Calculated properties

diamond (Fd-3m structure) in which indium substitutes for 3.12% of the carbon atoms (5.5×10²¹ impurities per cubic centimeter), periodic array of neutral dopants, at the undoped r2SCAN lattice, no spin-orbit coupling by LAK on r²SCAN geometries (remark: not checked against measurements; its carriers are neither clearly free nor bound; the valence band edge is ill-defined) → shift on doping of the lowest level into which the valence band edge splits -1.219 eV, spectral weight of the lowest level into which the valence band edge splits 50 %, shift on doping of the second-lowest level into which the valence band edge splits 1.598 eV, spectral weight of the second-lowest level into which the valence band edge splits 39 %
germanium-doped Zn2SnO4 (P4122) with Ge substituting on 3.12% of Zn sites (7.7×10²⁰ cm⁻³), periodic array of neutral dopants, site beside 6 O, at the undoped r2SCAN lattice, site symmetry 2, no spin-orbit coupling by TASK on r²SCAN geometries (remark: not checked against measurements; another form is close in energy, and other methods may prefer it) → shift on doping of the lowest level into which the valence band edge splits -0.480 eV, spectral weight of the lowest level into which the valence band edge splits 7 %, shift on doping of the second-lowest level into which the valence band edge splits 0.001 eV, spectral weight of the second-lowest level into which the valence band edge splits 80 %
2H-phase WSe2 (P63/mmc) with 4.17% Os-for-W substitution (dopant concentration 6.7×10²⁰ cm⁻³), bulk layered crystal, periodic array of neutral dopants, at the undoped r2SCAN+rVV10 lattice, site symmetry mm2, no spin-orbit coupling by LAK on r²SCAN+rVV10 geometries (remark: not checked against measurements) → shift on doping of the lowest level into which the valence band edge splits -0.093 eV, spectral weight of the lowest level into which the valence band edge splits 85 %, shift on doping of the second-lowest level into which the valence band edge splits 0.294 eV, spectral weight of the second-lowest level into which the valence band edge splits 11 %
P-3m1 HfS2 doped with 1.7×10^21 cm^-3 V on Hf sites (11.1% substitution), bulk layered crystal, periodic array of neutral dopants, at the undoped r2SCAN+rVV10 lattice, no spin-orbit coupling by LAK on r²SCAN+rVV10 geometries (remark: not checked against measurements; the valence band edge is ill-defined) → shift on doping of the lowest level into which the valence band edge splits (majority spin) 0.043 eV, spectral weight of the lowest level into which the valence band edge splits (majority spin) 66 %, shift on doping of the second-lowest level into which the valence band edge splits (majority spin) 0.088 eV, spectral weight of the second-lowest level into which the valence band edge splits (majority spin) 33 %
Bi-substituted 4H-SiC (P63mc, dopant concentration 3.8×10²⁰ cm⁻³, 0.781% of C positions), periodic array of neutral dopants, site beside 4 Si (hexagonal), at the undoped r2SCAN lattice, site symmetry 3m, no spin-orbit coupling by LAK on r²SCAN geometries (remark: not checked against measurements; another form is close in energy, and other methods may prefer it; its carriers are neither clearly free nor bound) → shift on doping of the lowest level into which the valence band edge splits (majority spin) -0.063 eV, spectral weight of the lowest level into which the valence band edge splits (majority spin) 78 %, shift on doping of the second-lowest level into which the valence band edge splits (majority spin) 0.594 eV, spectral weight of the second-lowest level into which the valence band edge splits (majority spin) 14 %
heavily germanium-doped BP (F-43m, 1.3×10²¹ dopant atoms/cm³ on 3.12% of the phosphorus sites), periodic array of neutral dopants, at the undoped r2SCAN lattice, no spin-orbit coupling by LAK on r²SCAN geometries (remark: not checked against measurements) → shift on doping of the lowest level into which the valence band edge splits -1.076 eV, spectral weight of the lowest level into which the valence band edge splits 8 %, shift on doping of the second-lowest level into which the valence band edge splits 0.210 eV, spectral weight of the second-lowest level into which the valence band edge splits 91 %
Sn-substituted GaN (P63mc, N-site dopant fraction 6.25%, dopant concentration 2.7×10²¹ cm⁻³), periodic array of neutral dopants, at the undoped r2SCAN lattice, no spin-orbit coupling by LAK on r²SCAN geometries (remark: not checked against measurements) → shift on doping of the lowest level into which the valence band edge splits (majority spin) -0.642 eV, spectral weight of the lowest level into which the valence band edge splits (majority spin) 8 %, shift on doping of the second-lowest level into which the valence band edge splits (majority spin) -0.138 eV, spectral weight of the second-lowest level into which the valence band edge splits (majority spin) 63 %, shift on doping of the third-lowest level into which the valence band edge splits (majority spin) 2.789 eV, spectral weight of the third-lowest level into which the valence band edge splits (majority spin) 14 %
heavily magnesium-doped BP (F-43m, 1.3×10²¹ dopant atoms/cm³ on 3.12% of the boron sites), periodic array of neutral dopants, at the undoped r2SCAN lattice, no spin-orbit coupling by TASK on r²SCAN geometries (remark: not checked against measurements) → shift on doping of the lowest level into which the valence band edge splits -0.935 eV, spectral weight of the lowest level into which the valence band edge splits 22 %, shift on doping of the second-lowest level into which the valence band edge splits 0.332 eV, spectral weight of the second-lowest level into which the valence band edge splits 74 %
Ta-doped Zn2SnO4 (P4122), 25% Ta_Sn, 3.1×10²¹ cm⁻³, periodic array of neutral dopants, at the undoped r2SCAN lattice, no spin-orbit coupling by r2SCAN (remark: not checked against measurements) → shift on doping of the lowest level into which the valence band edge splits -0.338 eV, spectral weight of the lowest level into which the valence band edge splits 20 %, shift on doping of the second-lowest level into which the valence band edge splits -0.125 eV, spectral weight of the second-lowest level into which the valence band edge splits 53 %, shift on doping of the third-lowest level into which the valence band edge splits 0.069 eV, spectral weight of the third-lowest level into which the valence band edge splits 22 %
Ge-substituted InN (P63mc, In-site dopant fraction 6.25%, dopant concentration 2.0×10²¹ cm⁻³), periodic array of neutral dopants, at the undoped r2SCAN lattice, no spin-orbit coupling by HSE06 on r²SCAN geometries (remark: not checked against measurements) → shift on doping of the lowest level into which the valence band edge splits -0.622 eV, spectral weight of the lowest level into which the valence band edge splits 7 %, shift on doping of the second-lowest level into which the valence band edge splits -0.053 eV, spectral weight of the second-lowest level into which the valence band edge splits 85 %
MgZnO2 (Pmc2₁) with 3.12% Ce on the Zn site, 6.6×10²⁰ Ce atoms/cm³, ordered alloy, periodic array of neutral dopants, at the undoped r2SCAN lattice, no spin-orbit coupling by r2SCAN (remark: not checked against measurements; its carriers are neither clearly free nor bound) → shift on doping of the lowest level into which the valence band edge splits (majority spin) -0.079 eV, spectral weight of the lowest level into which the valence band edge splits (majority spin) 35 %, shift on doping of the second-lowest level into which the valence band edge splits (majority spin) 0.024 eV, spectral weight of the second-lowest level into which the valence band edge splits (majority spin) 57 %
2H-WS2 (P63/mmc) with Sn on 4.17% of the W sites (7.7×10²⁰ cm⁻³), bulk layered crystal, periodic array of neutral dopants, at the undoped r2SCAN+rVV10 lattice, no spin-orbit coupling by LAK on r²SCAN+rVV10 geometries (remark: not checked against measurements; its carriers are neither clearly free nor bound; the valence band edge is ill-defined) → shift on doping of the lowest level into which the valence band edge splits -0.550 eV, spectral weight of the lowest level into which the valence band edge splits 12 %, shift on doping of the second-lowest level into which the valence band edge splits -0.014 eV, spectral weight of the second-lowest level into which the valence band edge splits 78 %